Simulation summary

Q: What does DFT (PBEsol) give for AuCu6 in No. 166 (ε_[0001] = -0.5%, uniaxial)?
A: The D(E) averaged from about 0.2 eV below to about 0.2 eV above EF is 0.302 states/eV per atom and the energy relative to the unstrained structure is 0.227 meV/atom.

Task: estimate the DFT (PBE) result for Sc4RuZnGa2 in No. 166.
Answer: D(E) averaged from about 0.2 eV below to about 0.2 eV above EF 0.476 states/eV per atom

Task: estimate the r2SCAN meta-GGA result for LuPdIn in No. 189 (-2% equibiaxial strain in (0001)).
Answer: D(E) averaged from about 0.2 eV below to about 0.2 eV above EF 0.597 states/eV per atom and ⟨σ∥⟩ (tension positive) -2.823 GPa

Task: estimate the WC result for InCuH2O2 in No. 5.
Answer: D(E) averaged from about 0.2 eV below to about 0.2 eV above EF 0.039 states/eV per atom